Calculations on Ga-site Zn adjacent to Ga-site Li in wurtzite gallium nitride [No. 186] (net spin 1 μB at charge 0 and 2 μB at charge -1, in a metastable form at charge 0) with HISS (remark: may be a broken-symmetry spin state) yield a mass-weighted atomic displacement between the relaxed 0 and -1 charge states of 1.99 amu^½ Å and a maximum displacement of any atom between the q = 0 and q = -1 geometries of 0.26 angstrom. With HISS, we obtain for Al on a lattice site adjacent to Al on a lattice site in diamond-cubic germanium (net spin 0 μB at charge 0 and 1 μB at charge -1) (remark: the pair isn't bound at some charges) a mass-weighted atomic displacement between the relaxed 0 and -1 charge states of 1.82 amu^½ Å and a maximum displacement of any atom between the q = 0 and q = -1 geometries of 0.17 angstrom. Calculations on Ti on La's site in hexagonal La2O3 [P-3m1] (net spin 0 μB at charge -1 and 1 μB at charge -2) with HSE06 hybrid DFT (remark: the spin is unsure) yield a mass-weighted atomic displacement between the relaxed -1 and -2 charge states of 2.96 amu^½ Å and a maximum displacement of any atom between the q = -1 and q = -2 geometries of 0.33 angstrom. With HSE06 hybrid DFT, we obtain for the Sc vacancy in cubic scandium oxide (on the Sc site with 6 O neighbours at a mean 2.12 Å, net spin 1 μB at charge +2 and 0 μB at charge +1) (remark: the same atoms are lower as another defect; the spin is unsure; may be a broken-symmetry spin state) a mass-weighted atomic displacement between the relaxed +2 and +1 charge states of 2.04 amu^½ Å and a maximum displacement of any atom between the q = +2 and q = +1 geometries of 0.17 angstrom.